First-principles data

α-Al2O3(0001) (hydroxylated, terminal OH: 5.1 nm⁻², bridging OH: 5.1 nm⁻²), band of the O-H stretch of OH bonded to Al (7 modes per cell), simulation cell of 1.4 nm² by rev-vdW-DF2 (remark: not checked against measurements) => IR intensity per cell from the dynamic dipole normal to the surface 170 km/mol
amorphous SiO2 with a surface OH density of 4.1 nm⁻², band of the rock of CH3 bonded to N (mixed with the antisymmetric deformation of CH3 bonded to N; the highest in wavenumber of 4 such; one mode per cell) at the reacting site after the step O-H* + O-Hf(C5H5)(NMe2)2* → (O)2Hf(C5H5)(NMe2)* + HNMe2 (earlier: HfCp(NMe2)3 binds at O-H and loses NMe2 as HNMe2), simulation cell of 1.5 nm² by GGA-PBEsol (remark: not checked against measurements; one small patch, and a learned potential made the glass; the product may have lower forms; rough, from few k-points) => in-plane IR intensity per cell (x + y) 15 km/mol
H-covered Si(110), band of the bend of SiH bonded to Ge and two Si (4 modes per cell) at the reacting site before the step H* + H* → H2(g) (at two bonded surface atoms (Si-H and Ge-H)), 1.3 nm² cell by r2SCAN+rVV10 (remark: not checked against measurements; this method's intensities are noisy on Si and Ge, and weak ones by twofold or more) => IR intensity per cell from the dynamic dipole normal to the surface 2.8 km/mol
Ge(100)-(2×1), with one H on each dimer atom, band of the rock of CH2 bonded to C and N (mixed with the rock of CH3 bonded to C; rock of CH3 bonded to N; the higher in wavenumber of 2 such; 2 modes per cell) at the reacting site after the step Ge-H* + Hf(NEtMe)4 → Ge-Hf(NEtMe)3* + HNEtMe, 1.3 nm² cell by r2SCAN+rVV10 (remark: not checked against measurements; this method's intensities are noisy on Si and Ge, and weak ones by twofold or more; the product may have lower forms) => IR intensity per cell from the dynamic dipole normal to the surface 4.7 km/mol
amorphous HfO2 with a surface F coverage of 6.7 nm⁻², band of the Hf-F stretch of F bonded to Hf (mixed with the antisymmetric Hf-O stretch of O bonded to three Hf; one mode per cell), simulation cell of 1.2 nm² by GGA-PBEsol (remark: not checked against measurements; one small patch, and a learned potential made the glass) => IR intensity per cell from the dynamic dipole normal to the surface 140 km/mol
β-Si3N4(0001) with 6.0 NH2 and 6.0 NH per nm², band of the antisymmetric N-C stretch of CH3 bonded to N (mixed with the skeletal bend at Si bonded to C and three N; 2 modes per cell) at the reacting site after the step N-H* + SiMe2(NMe2)2 → N-SiMe(NMe2)2* + CH4, 1.5 nm² cell by GGA-PBEsol (remark: not checked against measurements; the product may have lower forms; rough, from few k-points) => in-plane IR intensity per cell (x + y) 130 km/mol